compound  symmetry  system  theory  calculated electronic band gap [eV]
Sr2FeCuO6  R-3  on the lattice of Sr2FeAuO6  MVS  0.00
AlB$_{2}$N$_{3}$  I$\bar{4}$m2  at 4.5 GPa  TASK  4.41
ordered Ga$_{0.25}$Al$_{0.75}$Sb$_{0.25}$As$_{0.75}$  R3m  -2.4% uniaxial strain along [1-100]  M08-HX  2.72
AuAlSe2  R-3m  -  HSE03+SOC  1.69